First-principles data

4H-silicon carbide, interstitial O atom (O(i)), 4H polytype, neutral charge state, defect concentration 1 × 10²⁰ cm⁻³, directionally averaged by r²SCAN + T-matrix and Boltzmann transport (remark: this method missed its lab check; rough, as an atom is too loosely held to be harmonic; its structure depends on the supercell's size) → lattice thermal conductivity at 200 K 471 W/(m K), lattice thermal conductivity at 400 K 190 W/(m K), lattice thermal conductivity at 600 K 122 W/(m K)